Computed values

## Rb2KTlCl4 (space group P2/m, monoclinic), on the lattice of Rb2KTlBr4
PBEsol results
remark: without LO-TO splitting
highest zone-center phonon: 127 cm⁻¹

## B2 TiCo (space group Pm-3m, cubic), +2.25% shear strain between [001] and [110]
PBEsol results
remark: without LO-TO splitting
highest zone-center phonon: 240 cm⁻¹